First-principles data

Formula & System & Theory & Remark & Nuclear quadrupole coupling constant C_Q of ²H [MHz] & Electric-field-gradient (EFG) asymmetry η \\
\hline
amorphous InGaZnO₄ generated with a cooling rate of 3 K/ps & H atom (neighbours Zn at 1.66 Å (which has 3 O), Zn at 1.69 Å (3 O); nearest O at 2.65 and 2.87 Å) at an O vacancy holding one H (charge +1; as H on metal; the missing O was bonded to 2 Ga and 2 Zn; nearest metals Zn at 1.6 Å, Zn at 2.2 Å, Ga at 2.3 Å, Ga at 2.6 Å and Ga at 3.5 Å) & HSE06 on r2SCAN geometries & such values missed their lab check, which had only other elements; a learned potential made the glass & 0.050 & 0.87 \\